Computed values

[PET-OMat-S (machine-learned potential)] NbMoNiAl (F-43m): formation energy = -0.11 eV per atom
[SevenNet-0 (machine-learned potential)] yavapaiite-type SrGeP2O8 (C2/m): formation energy = -2.38 eV per atom
[HSE06+D3(BJ)] PtH2Br2 (Cmmm): formation energy = -0.01 eV per atom
[HSE] Ti8Pd (I4/mmm): formation energy = -0.03 eV per atom
[AM05] A15 Mo3Al: formation energy = -0.25 eV per atom
[rSCAN] LiTcF6 (Fm-3m): formation energy = -2.45 eV per atom
[GGA-PBEsol] LaScGa2 (P4/mmm): formation energy = -0.61 eV per atom
[OFR2] TiMo3CN3 (P3m1) (remark: doubtful: it includes the strain energy of another functional's geometry): formation energy = -0.82 eV per atom
[r²SCAN] YSc2GaN4 (Pmm2): formation energy = -1.44 eV per atom
[HSE] Sr2RhAg (P4/mmm): formation energy = -0.22 eV per atom
[r²SCAN] YMoN3 (Ama2): formation energy = -1.09 eV per atom
[PET-OMAD-S (machine-learned potential)] Ga2Ge (C2/m) (remark: doubtful: the cells may differ in a second way, such as a distortion that only some of them made, so their differences needn't come from the stated change): formation energy = 0.10 eV per atom
[TM] Cs2PuBrCl5 (Cm) (remark: doubtful: it includes the strain energy of another functional's geometry): formation energy = -2.09 eV per atom
[r²SCAN] WVC2 (Pmm2): formation energy = -0.17 eV per atom
[r2SCAN+SOC] In4N3P (P3m1): formation energy = -0.03 eV per atom
[WC] Y2Sc6C (Fm-3m) (remark: doubtful: it includes the strain energy of another functional's geometry): formation energy = -0.06 eV per atom
[HSE] CaAuSi3 (I4mm): formation energy = -0.29 eV per atom
[BLYP] Ti2SbS (R3m) (remark: doubtful: it includes the strain energy of another functional's geometry): formation energy = -0.76 eV per atom
[r2SCAN-L] Nb4TiCN4 (P-6m2): formation energy = -1.16 eV per atom
[LDA] Ga2Se2S (Cm): formation energy = -0.62 eV per atom
[GGA-PBEsol] Cu2Al2SeTe3 (C2): formation energy = -0.36 eV per atom
[AM05] Ga2AlNP2 (Imm2): formation energy = -0.44 eV per atom
[HSE] MnMgC2O6 (R-3): formation energy = -1.94 eV per atom
[MACE-MPA-0 (machine-learned potential)] LaGeNO2 (Imma): formation energy = -1.91 eV per atom